First-principles data

SrPtAuSn2 [P4/nmm]
functional: PBEsol
volume: 23.5 Å³/atom

SrAu2SnS4 [I222]
functional: SevenNet-l3i5 (machine-learned potential)
volume: 27.3 Å³/atom

Fe2Ru4MgGa [P4/mmm]
functional: MACE-MPA-0 (machine-learned potential)
volume: 13.7 Å³/atom

TiAuZnGa [P-1]
functional: r²SCAN+D3(BJ)-ATM
volume: 15.5 Å³/atom